Calculated properties

β-Si3N4(0001) with 6.0 NH2 and 6.0 NH per nm², etch step (*N)2(*NH)SiH + HF(g) → (*N)2(*NH)SiF + H2(g) (HF replacing H), 1.50 nm² cell by r²SCAN+rVV10 (remark: this method missed its lab check on barriers) → forward barrier from the adsorbed state 1.80 eV
clean Ge(111)-2×2 with adatoms, reaction GeH3C4H9(g) → GeH2C4H9* + H* (dissociative adsorption; GeH2C4H9 goes to the Ge adatom and H to the Ge rest atom) at an adatom and the nearest rest atom (bare Ge and bare Ge), 1.66 nm² cell by HSE06-D3(BJ)//r²SCAN+rVV10 (remark: r2SCAN+rVV10 missed its lab check on barriers) → Ea (relative to the adsorbed state) 1.06 eV, saddle-point energy relative to the separated reactants 0.39 eV, backward reaction barrier 1.89 eV, overall reaction barrier, maximum energy rise from any state to a subsequent state 1.06 eV
otherwise H-covered Ge(001)-2×1, reaction F* + H* → HF(g) (recombinative desorption) at facing atoms of two dimer rows (Ge-F and Sn-H), 2.56 nm² cell by HSE06-D3(BJ)//r²SCAN+rVV10 with a ωB97M-V cluster correction (remark: r2SCAN+rVV10 missed its lab check on barriers; a state with two lone dangling bonds may have a lower, spin-polarized form) → barrier height 2.12 eV, reverse reaction barrier relative to the adsorbed product state 0.64 eV, effective energy barrier including the desorption step (largest climb from any state to any later state) 2.12 eV
a-SiO2 surface at a coverage of 4.1 Si-CH3 nm⁻², etch step (*O)2Si(CH3)2 + HF(g) + NH3(g) → (*O)SiF(CH3)2 + *OH + NH3(g) (HF breaking the Si-O back bond, with NH3 as the proton's relay), at the Si that starts bonded to O at 1.64, O at 1.65, C at 1.84 and C at 1.85 Å, whose 1.64 Å bond breaks, 1.45 nm² cell by HSE06-D3(BJ)//r²SCAN+rVV10 with a CCSD(T) cluster correction (remark: r2SCAN+rVV10 missed its lab check on barriers; may include the release of crowding strain; one patch of a glass that a learned potential made; one site of one small amorphous model) → forward barrier from the adsorbed state 0.98 eV, relative TS energy (separated reactants = 0) -0.10 eV, activation energy of the reverse reaction starting from the adsorbed products 0.84 eV
dimer-reconstructed Si(100)-(2×1) surface with each dimer atom capped by one Br, etch step (*Si)2SiBr2 → the surface without it + SiBr2(g) (SiBr2 leaving; once the site has reacted with 1 Br2), 1.18 nm² cell by r²SCAN+rVV10 (remark: this method missed its lab check on barriers; includes the strain of a crowded layer; one ligand starts as a bridge to another atom; other bonds change too) → activation energy barrier 1.10 eV, activation energy of the reverse reaction, measured from the adsorbed products 0.72 eV, overall activation barrier including product desorption (maximum energy increase from any state to a subsequent one) 1.10 eV
β2(2×4) reconstruction of otherwise bare GaAs(001), reaction C(CH3)3* → H* + CH2C(CH3)2(g) (β-hydride elimination; the group's β H atom goes to the Ga atom that bore the alkyl) at a threefold atom at the trench's edge and the dimer atom that it bears (Ga-C(CH3)3 and bare As), 2.55 nm² cell by HSE06-D3(BJ)//r²SCAN+rVV10 (remark: not checked against measurements) → barrier height 1.60 eV, reverse reaction barrier relative to the adsorbed product state 0.63 eV, effective energy barrier including the desorption step (largest climb from any state to any later state) 1.60 eV
hydroxylated α-Al2O3(0001) with 15.3 bridging OH/nm², reaction O-SiMe3* + [AlMe2(OiPr)]2 → O-Al2Me3(OiPr)2* + SiMe4 (inhibitor's displacement; following O-H* + SiMe3(NMe2) → O-SiMe3* + HNMe2; the grafted Si is bonded to one O of the surface), 1.37 nm² cell by rev-vdW-DF2//r²SCAN+rVV10 (remark: not checked against measurements) → Ea (relative to the adsorbed state) 3.72 eV, saddle-point energy relative to the separated reactants 2.83 eV, reverse reaction barrier relative to the adsorbed product state 4.12 eV, effective energy barrier including the desorption step (largest climb from any state to any later state) 3.72 eV
Si0.5Ge0.5(100) surface with OH on the Si atom and H on the Ge atom of every dimer, on alternating sides of the dimer row, etch step (*Ge)2(*GeH)Si(OH) + HF(g) → (*Ge)(*GeH)SiF(OH) + *GeH (HF breaking the Si-Ge back bond), at the Si that starts bonded to O at 1.66, Ge at 2.38, Ge at 2.39 and Ge at 2.46 Å, whose 2.38 Å bond breaks, 1.22 nm² cell by HSE06-D3(BJ)//r²SCAN+rVV10 (remark: r2SCAN+rVV10 missed its lab check on barriers; one random arrangement of the alloy) → forward barrier from the adsorbed state 1.92 eV, relative TS energy (separated reactants = 0) 1.28 eV, ΔE‡_rev 1.80 eV
otherwise H-saturated 3C-SiC(001)-2×1 slab, reaction SiH2(g) + CH3* → CH2(SiH3)* (insertion in a surface bond) at a surface Si atom, a neighbouring Si bears H, 1.52 nm² cell by rev-vdW-DF2//r²SCAN+rVV10 (remark: not checked against measurements) → Ea (relative to the adsorbed state) 0.60 eV, backward reaction barrier 2.75 eV